formula, case, functional, remark, result
C_O+F near the a-SiO2/a-InGaZnO4 interface (model 2), 1.9 Å into the amorphous InGaZnO4 from interface 1, HSE06, one site in one model; a metastable level; the glass itself may hold the carrier; includes a wider rearrangement of the stack; its depth differs with its charge; this method missed its lab check, (+2/+1) charge transition level above the VBM of amorphous InGaZnO4 1.99 eV
oxygen vacancy with incorporated hydrogen near the interface between amorphous HfO2 and the amorphous InGaZnO4 beneath it, 0.8 Å into the amorphous InGaZnO4 from interface 1, r²SCAN, one site in one model; one charge is only metastable; the glass itself may hold the carrier; the passivant doesn't stay bonded at the defect; includes a wider rearrangement of the stack; the same calculation in HSE06 missed its lab check, (+3/+1) charge transition level above the VBM of amorphous InGaZnO4 2.42 eV
oxygen vacancy with incorporated sulfur near the interface between amorphous Al2O3 and the amorphous InGaZnO4 beneath it, 0.7 Å into the amorphous InGaZnO4 from interface 2, r²SCAN, one site in one model; the glass itself may hold the carrier; the passivant doesn't stay bonded at the defect; includes a wider rearrangement of the stack; an unsure charge correction; its depth differs with its charge; the same calculation in HSE06 missed its lab check, (+6/0) charge transition level above the VBM of amorphous InGaZnO4 1.32 eV